Computed values

ZrSc3 (P4/mmm); DFT (r2SCAN); compression modulus: 61 GPa
ordered Ta0.25Nb0.75C (I4/mmm); PET-OMat-S (machine-learned potential); compression modulus: 293 GPa